First-principles data

| compound | space group | method | calculated direct band gap [eV] |
|---|---|---|---|
| Sr2CaTeO6 | I4/m | HSE06 | 5.46 |
| V2Si2O9 | Pmn21 | r2SCAN | 3.76 |
| BaSnS3 | Pnma | HSE06 | 1.94 |
| YF3 | P-3c1 | r2SCAN | 8.45 |
| KBaP7 | P21/m | HSE06 | 2.40 |
| CsPaO3 | Fd-3m | HSE06 | 4.23 |
| Cd5O2(OH)6 | R-3m | HSE06 | 2.15 |
| Ba2HIO6 | Cm | HSE06 | 4.24 |